Calculations on SnSi2CGe2 (space group P3m1) (-2% uniaxial strain along [0001]) with GGA-PBEsol yield a total energy per atom referenced to zero strain of 4.621 meV per atom and a uniaxial stress (tension positive) of -3.776 GPa.

Calculations on tin dioxide (SnO2) (space group I4/m) (+0.8% [001] uniaxial strain) with vdW-DF-cx yield a total energy per atom referenced to zero strain of 0.675 meV per atom and a uniaxial stress (tension positive) of 1.703 GPa.